Simulation summary

crystal	symmetry	case	theory	remark	result	observed
Ti₆ZnAs₂(101̄0) surface	P6̄2m, hexagonal	17.8 Å film	SCAN+rVV10	-	workfunction 3.93 eV	-
Ti₂Ru(100) surface	I4/mmm, tetragonal	4.6 Å film	HSE	-	N(E) within ~0.2 eV of E_F 0.876 states/eV per atom	-
RbK₂PtO₄(100) surface	I4̄m2, tetragonal	12.7 Å film	WC	doubtful: it includes the strain energy of another functional's geometry	E_surf 0.54 J/m2	-
KTe	P63/mmc	-	HSE	-	theoretical electronic band gap 1.50 eV	-
MoSSe	-	P substituting for S in a sheet, 1 in 12	r²SCAN	doubtful	CBM depth below vacuum 5.69 eV	-
YB4	P4/mbm	(101) surface, 5.2 Å film	TM	doubtful: it includes the strain energy of another functional's geometry	E_surf 2.60 J/m2	-
Ti₅MoRu₄	P4/mmm, tetragonal	-	optPBE-vdW	-	N(E) within ~0.2 eV of E_F 0.556 states/eV per atom	-
TiCu₉In₂	R3̄m, rhombohedral	-	r2SCAN+rVV10	-	N(E) within ~0.4 eV of E_F 0.482 states/eV per atom	-
W₂Ir₉Pd	P4/mmm, tetragonal	neutral Pd vacancy defect, 48-atom cell, from the pure elements	GGA-PBEsol	-	formation energy E_f 1.78 eV	-
LuZnSn₂(100) surface	P4/nmm, tetragonal	6.4 Å film	HSE	-	workfunction 4.34 eV	-
NaIn₂BiI₆	R3, rhombohedral	neutral In vacancy defect (site 1 of 2), 30-atom cell	r²SCAN	-	total spin moment per cell 1 μ_B; maximum site-projected spin moment 0.345 μ_B	-
Mg6PtIn2	P31m	Ga substituting for In, 1 in 12	r²SCAN	-	substitution energy E_sub 0.05 eV	-
K2UO4	I4/mmm	neutral U vacancy, 35-atom cell	GGA-PBEsol	-	average outward relaxation of the first-neighbor shell around the defect 0.290 angstrom; greatest distance moved by any host atom 0.334 angstrom	-
Sc₃Ir₂Zn(101) surface	P4/mmm, tetragonal	9.1 Å film	r2SCAN+D3(BJ)-ATM	doubtful	N(E) within ~0.2 eV of E_F 0.684 states/eV per atom	-
yttrium fluoroselenide	P4/nmm, tetragonal	neutral F vacancy defect, 24-atom cell, from the pure elements	HSE	doubtful: it includes the strain energy of another functional's geometry	formation energy E_f 6.01 eV	-
wurtzite aluminum arsenide(112̄0) surface	P6₃mc, hexagonal	14.0 Å film	HSE06@PBE	-	theoretical E_g^dir 2.442 eV	bulk AlAs (F-43m): smallest direct gap 3.01 eV (300 K)